First-principles data

Calculations on monoclinic AuGaI₄ [#13] with optB86b-vdW yield an enthalpy of formation of -0.25 eV atom⁻¹.
Calculations on hexagonal Cs₂TiGe₃O₉ [#176] with HSE06 yield an enthalpy of formation of -2.10 eV atom⁻¹.
With r2SCAN+rVV10, we obtain for trigonal CsK₂PrSb₂O₆ [#147] an enthalpy of formation of -2.14 eV atom⁻¹.
With r2SCAN, we obtain for orthorhombic ScPd₂Sn₂ [#59] an enthalpy of formation of -0.72 eV atom⁻¹.
With r2SCAN+rVV10, we obtain for monoclinic NaHoCl₄ [#13] an enthalpy of formation of -2.52 eV atom⁻¹.
Calculations on orthorhombic Ti₃Al₅ [#47] with r2SCAN yield an enthalpy of formation of -0.45 eV atom⁻¹.
With r2SCAN, we obtain for In2AlN3 [P63mc] (no spin) an enthalpy of formation of -0.50 eV atom⁻¹.
With HSEsol, we obtain for monoclinic Sr₂CdTeO₆ [#14] an enthalpy of formation of -2.08 eV atom⁻¹.